Simulation summary

Cs8CrAs14O4 in C2, (103) surface, no spin by r²SCAN+rVV10 -> surface energy 0.20 J/m2
Al5Mn2 in P4/mbm, tetragonal, (211)-oriented surface by r²SCAN -> surface energy 1.43 J/m2
PON in I212121, (011) surface by r²SCAN (remark: may be polar) -> surface energy 2.02 J/m2
FO2Sb in P21/c, monoclinic, (100)-oriented surface by r²SCAN -> surface energy 0.04 J/m2
Cl5Cs2ISb in P4/mmm, tetragonal, (101)-oriented surface by r²SCAN -> surface energy 0.08 J/m2
CdO4Se in Cmcm, orthorhombic, (011)-oriented surface by r²SCAN+rVV10 -> surface energy 0.66 J/m2
TcW4 in P42/mmc, tetragonal, (102)-oriented surface by r²SCAN -> surface energy 3.55 J/m2
Fe8NbSn4Ti3 in Pm-3m, cubic, (100)-oriented surface by r²SCAN -> surface energy 1.75 J/m2